Computed values

An O atom (bonded to 2 In, 1 Ga and 1 Zn; 3.39 Å from the defect) at an O vacancy holding one H (charge +1; as H on metal; the missing O was bonded to 2 In and 1 Ga; nearest metals In at 2.0 Å, In at 2.2 Å, Ga at 2.9 Å, Ga at 3.1 Å and Zn at 3.2 Å) in amorphous InGaZnO₄ with a low mass density of 5.53 g cm⁻³ was studied in HSE06 on r²SCAN geometries (remark: such values missed their lab check; a learned potential made the glass), where its quadrupole coupling C_Q of ¹⁷O equals 3.18 MHz.